DFT-r2SCAN gives Nb3TaC2N2 (#156) a phonon contribution to the basal-plane electrical resistivity at room temperature of 25.45 μΩ-cm, a c-axis electron-phonon resistivity at room temperature of 71.71 μΩ-cm, a λ_e-ph of 0.537 and an electron mean free path (EMFP) at room temperature of 3.940 nm.
N12 gives SnIn2ZnN4 (#82) a cell volume per atom of 14.4 Å^3/atom.